[r²SCAN+D3(BJ)] La₃LuO₆ [P3m1], under uniaxial strain of +3.6% in the [0001] direction: cell volume per atom = 15.6 Å³ per atom
[r²SCAN] BaCaPF [P4/nmm]: cell volume per atom = 25.8 Å³ per atom